r2SCAN+rVV10 gives NiBi6Br (Cm) a spin polarisation of the current, negative for the minority spin of 0.0 %, a root-mean-square Fermi velocity of 4.49 10⁵ m/s, a lowest plasma frequency of any direction of 0.84 eV, a resistivity times mean free path of 49.6 10⁻¹⁶ Ω m², a resistivity times mean free path, along the best axis of 19.2 10⁻¹⁶ Ω m² and a resistivity times mean free path, along the worst axis of 258.6 10⁻¹⁶ Ω m².
r2SCAN+rVV10 gives 4Hb-TaS2 (P63/mmc) a spin polarisation of the current, negative for the minority spin of 0.0 %, a root-mean-square Fermi velocity of 4.22 10⁵ m/s, a lowest plasma frequency of any direction of 0.98 eV, a resistivity times mean free path of 17.1 10⁻¹⁶ Ω m², a resistivity times mean free path, along the best axis of 11.7 10⁻¹⁶ Ω m² and a resistivity times mean free path, along the worst axis of 218.9 10⁻¹⁶ Ω m².
r2SCAN+rVV10 gives LuB2C (Pbam) a spin polarisation of the current, negative for the minority spin of 0.0 %, a root-mean-square Fermi velocity of 6.00 10⁵ m/s, a lowest plasma frequency of any direction of 3.51 eV, a resistivity times mean free path of 18.3 10⁻¹⁶ Ω m², a resistivity times mean free path, along the best axis of 13.0 10⁻¹⁶ Ω m² and a resistivity times mean free path, along the worst axis of 27.6 10⁻¹⁶ Ω m².
r2SCAN predicts that Zr7Rh3 (P63mc) has a spin polarisation of the current, negative for the minority spin of 0.0 %, a lowest plasma frequency of any direction of 1.48 eV, a highest plasma frequency of any direction of 1.85 eV, a resistivity times mean free path of 28.1 10⁻¹⁶ Ω m², a resistivity times mean free path, along the best axis of 26.5 10⁻¹⁶ Ω m² and a resistivity times mean free path, along the worst axis of 32.1 10⁻¹⁶ Ω m².
r2SCAN predicts that Hf2NbSb (I-4) has a spin polarisation of the current, negative for the minority spin of 0.0 %, a lowest plasma frequency of any direction of 1.61 eV, a highest plasma frequency of any direction of 1.78 eV, a resistivity times mean free path of 34.6 10⁻¹⁶ Ω m², a resistivity times mean free path, along the best axis of 32.6 10⁻¹⁶ Ω m² and a resistivity times mean free path, along the worst axis of 39.1 10⁻¹⁶ Ω m².
r2SCAN+rVV10 predicts that Y2Ru2I (P6_3/mmc) has a spin polarisation of the current, negative for the minority spin of 4 %, a root-mean-square Fermi velocity of 3.39 10⁵ m/s, a lowest plasma frequency of any direction of 1.03 eV, a resistivity times mean free path of 25.5 10⁻¹⁶ Ω m², a resistivity times mean free path, along the best axis of 18.1 10⁻¹⁶ Ω m² and a resistivity times mean free path, along the worst axis of 149.2 10⁻¹⁶ Ω m².
r2SCAN gives SrPt3P (P4/nmm) a spin polarisation of the current, negative for the minority spin of 0.0 %, a lowest plasma frequency of any direction of 3.45 eV, a highest plasma frequency of any direction of 4.04 eV, a resistivity times mean free path of 18.4 10⁻¹⁶ Ω m², a resistivity times mean free path, along the best axis of 14.1 10⁻¹⁶ Ω m² and a resistivity times mean free path, along the worst axis of 21.8 10⁻¹⁶ Ω m².
r2SCAN predicts that BiNbS2 (R3m) has a spin polarisation of the current, negative for the minority spin of 0.0 %, a lowest plasma frequency of any direction of 0.77 eV, a highest plasma frequency of any direction of 6.14 eV, a resistivity times mean free path of 20.4 10⁻¹⁶ Ω m², a resistivity times mean free path, along the best axis of 13.9 10⁻¹⁶ Ω m² and a resistivity times mean free path, along the worst axis of 293.4 10⁻¹⁶ Ω m².
r2SCAN predicts that tetradymite-type Hf2PTe2 (R-3m) has a spin polarisation of the current, negative for the minority spin of 0.0 %, a lowest plasma frequency of any direction of 1.92 eV, a highest plasma frequency of any direction of 4.65 eV, a resistivity times mean free path of 22.5 10⁻¹⁶ Ω m², a resistivity times mean free path, along the best axis of 16.2 10⁻¹⁶ Ω m² and a resistivity times mean free path, along the worst axis of 99.8 10⁻¹⁶ Ω m².
r2SCAN gives Mg3Ni20P6 (Fm-3m) a spin polarisation of the current, negative for the minority spin of 0.0 %, a lowest plasma frequency of any direction of 1.16 eV, a highest plasma frequency of any direction of 1.16 eV, a resistivity times mean free path of 79.8 10⁻¹⁶ Ω m², a resistivity times mean free path, along the best axis of 79.8 10⁻¹⁶ Ω m² and a resistivity times mean free path, along the worst axis of 79.8 10⁻¹⁶ Ω m².
r2SCAN gives Mg2Pt3Al (P4/mmm) a spin polarisation of the current, negative for the minority spin of 0.0 %.
r2SCAN+rVV10 gives CuTh2Te6 (P2_1/m) a spin polarisation of the current, negative for the minority spin of 0.0 %, a root-mean-square Fermi velocity of 11.75 10⁵ m/s, a lowest plasma frequency of any direction of 0.29 eV, a resistivity times mean free path of 43.6 10⁻¹⁶ Ω m², a resistivity times mean free path, along the best axis of 14.6 10⁻¹⁶ Ω m² and a highest plasma frequency of 6.30 eV.
r2SCAN predicts that Sr5Ge3 (I4/mcm) has a spin polarisation of the current, negative for the minority spin of 0.0 %, a lowest plasma frequency of any direction of 0.60 eV, a highest plasma frequency of any direction of 1.32 eV, a resistivity times mean free path of 102.0 10⁻¹⁶ Ω m², a resistivity times mean free path, along the best axis of 72.9 10⁻¹⁶ Ω m² and a resistivity times mean free path, along the worst axis of 504.3 10⁻¹⁶ Ω m².
r2SCAN predicts that LiIrAl2 (Fm-3m) has a spin polarisation of the current, negative for the minority spin of 0.0 %, a lowest plasma frequency of any direction of 7.32 eV, a highest plasma frequency of any direction of 7.32 eV, a resistivity times mean free path of 8.4 10⁻¹⁶ Ω m², a resistivity times mean free path, along the best axis of 8.4 10⁻¹⁶ Ω m² and a resistivity times mean free path, along the worst axis of 8.4 10⁻¹⁶ Ω m².
r2SCAN+rVV10 gives LiCaGe2 (Pnma) a spin polarisation of the current, negative for the minority spin of 0.0 %, a root-mean-square Fermi velocity of 4.48 10⁵ m/s, a lowest plasma frequency of any direction of 2.13 eV, a resistivity times mean free path of 28.7 10⁻¹⁶ Ω m², a resistivity times mean free path, along the best axis of 17.4 10⁻¹⁶ Ω m² and a resistivity times mean free path, along the worst axis of 47.8 10⁻¹⁶ Ω m².
r2SCAN gives cubic strontium molybdate(IV) a spin polarisation of the current, negative for the minority spin of 0.0 %, a lowest plasma frequency of any direction of 3.32 eV, a highest plasma frequency of any direction of 3.32 eV, a resistivity times mean free path of 20.7 10⁻¹⁶ Ω m², a resistivity times mean free path, along the best axis of 20.7 10⁻¹⁶ Ω m² and a resistivity times mean free path, along the worst axis of 20.7 10⁻¹⁶ Ω m².
r2SCAN gives Zr2HCl6 (Amm2) a spin polarisation of the current, negative for the minority spin of 0.0 %, a lowest plasma frequency of any direction of 0.12 eV, a highest plasma frequency in r2SCAN of 3.39 eV, a resistivity times mean free path of 69.2 10⁻¹⁶ Ω m², a resistivity times mean free path, along the best axis of 23.2 10⁻¹⁶ Ω m² and a root-mean-square Fermi velocity of 5.46 10⁵ m/s.
PBE gives WGa2Ge (P4_2/mnm) a spin polarisation of the current, negative for the minority spin of 0.0 %.
r2SCAN gives FeNiPt2 (P4/mmm) a spin polarisation of the current, negative for the minority spin of 56 %, a lowest plasma frequency of any direction of 6.23 eV, a highest plasma frequency of any direction of 6.27 eV, a resistivity times mean free path of 9.8 10⁻¹⁶ Ω m², a resistivity times mean free path, along the best axis of 9.8 10⁻¹⁶ Ω m² and a resistivity times mean free path, along the worst axis of 9.9 10⁻¹⁶ Ω m².
r2SCAN predicts that ScCuSn (P6_3mc) has a spin polarisation of the current, negative for the minority spin of 0.0 %, a lowest plasma frequency of any direction of 1.37 eV, a highest plasma frequency of any direction of 2.22 eV, a resistivity times mean free path of 60.8 10⁻¹⁶ Ω m², a resistivity times mean free path, along the best axis of 49.8 10⁻¹⁶ Ω m² and a resistivity times mean free path, along the worst axis of 109.4 10⁻¹⁶ Ω m².
r2SCAN predicts that Ta3Se2 (I4/mmm) has a spin polarisation of the current, negative for the minority spin of 0.0 %, a lowest plasma frequency of any direction of 1.69 eV, a highest plasma frequency of any direction of 5.12 eV, a resistivity times mean free path of 18.2 10⁻¹⁶ Ω m², a resistivity times mean free path, along the best axis of 12.8 10⁻¹⁶ Ω m² and a resistivity times mean free path, along the worst axis of 112.4 10⁻¹⁶ Ω m².
PBE predicts that MoMn2B4 (Immm) has a spin polarisation of the current, negative for the minority spin of -29 % and an excess of the majority spin's squared plasma frequency over the minority's of -5.0 eV².
r2SCAN gives Y3Ni2Ge3 (Cmcm) a spin polarisation of the current, negative for the minority spin of 0.0 %, a lowest plasma frequency of any direction of 2.12 eV, a highest plasma frequency of any direction of 3.24 eV, a resistivity times mean free path of 30.1 10⁻¹⁶ Ω m², a resistivity times mean free path, along the best axis of 21.9 10⁻¹⁶ Ω m² and a resistivity times mean free path, along the worst axis of 44.3 10⁻¹⁶ Ω m².
r2SCAN+rVV10 predicts that Nd3HfSb5 (P6_3/mcm) has a spin polarisation of the current, negative for the minority spin of 0.0 %, a root-mean-square Fermi velocity of 5.02 10⁵ m/s, a lowest plasma frequency of any direction of 1.88 eV, a resistivity times mean free path of 30.4 10⁻¹⁶ Ω m², a resistivity times mean free path, along the best axis of 16.0 10⁻¹⁶ Ω m² and a resistivity times mean free path, along the worst axis of 55.2 10⁻¹⁶ Ω m².